{"compound": "isolated neutral Be–Fe diatomic system", "system": "lowest state identified, negative values mean the iron end is negative", "method": "scalar-relativistic r2SCAN", "dipole moment with the atoms 0.35 Å apart [D]": 2.26, "dipole moment with the atoms 0.4 Å apart [D]": 2.26, "dipole moment with the atoms 0.45 Å apart [D]": 2.27, "dipole moment with the atoms 0.5 Å apart [D]": 2.30, "dipole moment with the atoms 0.6 Å apart [D]": 2.32, "dipole moment with the atoms 0.7 Å apart [D]": 2.30}